DFT results

We ran r²SCAN on Li$_2$P$_2$S$_6$ (space group #12) and found that its net magnetization is 0.00 μB/atom.

We ran r²SCAN on LaCuOSe (space group #129) and found that its net magnetization is 0.00 μB/atom.

When Tl$_4$OF$_2$ (space group #12) is calculated with r2SCAN+rVV10, the net magnetization is 0.00 μB/atom.

We ran r²SCAN on Sr$_2$Ti$_3$O$_8$ (space group #12) and found that its net magnetization is 0.00 μB/atom.